DFT results

ordered WSe0.5Te1.5 [Pm], sheet, 2 monolayers
functional: r²SCAN
remark: doubtful
workfunction: 4.84 eV

HfOS [P213]
functional: MACE-MPA-0 (machine-learned potential)
cell volume per atom: 15.3 Å^3/atom

fcc Au(111) slab, t_film = 21.2 Å
functional: PBEsol
mean nearest-neighbour distance: 2.883 Å
extent of the slab's atomic coordinates along the surface normal: 18.89 Å
separation of the closest pair of atoms: 2.879 Å

ordered Sn2.5Ge0.5N4 [Pm]
functional: PBEsol
avg. distance from Sn to its 4 NNs: 2.040 Å
avg. distance from Ge to its 4 NNs: 1.896 Å

CdAlInTe4 [I-4], neutral aluminum-on-indium antisite (AlIn), 35-atom cell, μi = μi(pure element)
functional: r²SCAN
E_form: -0.21 eV

ordered PdGe0.5Si0.5 [P2_1]
functional: PET-MAD-S 1.6 (machine-learned potential)
formation energy from the elements: -0.32 eV atom⁻¹

Zn3As2P4 [P-43m]
functional: PET-MAD-S 1.6 (machine-learned potential)
K0: 71 GPa

In2NP, (100) film, thickness ≈ 8 Å, indices referred to the ordered cell
functional: PBEsol
computed band gap: 0.85 eV

ordered Zr0.75Ti0.25O2 [I-42m], neutral oxygen vacancy (VO) (3-fold site), 24-atom cell, μi = μi(pure element)
functional: PBE
remark: doubtful: it includes the strain energy of another functional's geometry
E_form: 5.46 eV

ordered W0.5Mo0.5Te2 [Cm], sheet, 2 monolayers
functional: r2SCAN+D3(BJ)
remark: doubtful
valence band maximum below the vacuum level: 4.93 eV

InGaAlP3(010) slab [Imm2], t_film = 4.0 Å
functional: PBE
electron affinity (EA): 3.83 eV

Al3PAs2 [P3m1], neutral arsenic-on-phosphorus antisite (AsP), 24 atoms per supercell
functional: PBE
average displacement of first-nearest-neighbor atoms away from the defect site: 0.057 Å
largest displacement of a host atom: 0.072 Å